WC predicts that cubic MnRu<sub>2</sub>As (space group #225) has an average DOS within approximately ±0.2 eV of the Fermi level of 0.638 states/eV per atom, a ⟨v<sub>F</sub>⟩ of 3.191 10⁵ m/s, a spin polarization ratio near the Fermi energy of 91.48 % and a maximum site-projected spin moment of 3.281 Bohr magnetons.
optB86b-vdW gives rhombohedral MgCd<sub>6</sub>Se<sub>6</sub>Te (space group #160) (remark: doubtful: it includes the strain energy of another functional's geometry) a formation energy of -0.60 eV per atom.
DFT-LDA gives hexagonal W<sub>3</sub>N (space group #182) a mean atomic volume of 12.9 Å^3/atom.
GGA-PBEsol predicts that tetragonal PtRuCuAl (space group #131) has an average DOS within approximately ±0.2 eV of the Fermi level of 0.965 states/eV per atom, a spin polarization ratio near the Fermi energy of -8.86 %, a polycrystalline shear modulus in the Voigt-Reuss-Hill approximation of 87.97 GPa, a polycrystalline Young's modulus (Hill) of 233.6 GPa, a second-order elastic constant C<sub>11</sub> of 378.3 GPa and a second-order elastic constant C<sub>12</sub> of 109.9 GPa.
vdW-DF2 predicts that tetragonal LaAuGa<sub>3</sub> (space group #107) has an average DOS within approximately ±0.2 eV of the Fermi level of 0.502 states/eV per atom.
MACE-MPA-0 (machine-learned potential) gives Li2PbGeTeS2Se (space group Cm) a mean atomic volume of 24.4 Å^3/atom.
rVV10 gives trigonal Bi<sub>4</sub>Sb<sub>2</sub>S<sub>3</sub> (space group #164) (+2.25% biaxial strain in the (0001) plane, other dimensions held) an E<sub>strained</sub> − E<sub>unstrained</sub> of 10.54 meV atom⁻¹ and a direction-averaged in-plane stress σ<sub>ip</sub> (positive for tension) of 2.387 GPa.
r²SCAN+rVV10 predicts that tetragonal AgNi<sub>2</sub>AlO<sub>4</sub> (space group #121) (remark: doubtful: the run may have ended in a false, metastable or unconverged electronic or spin state) has a formation energy of -1.41 eV per atom.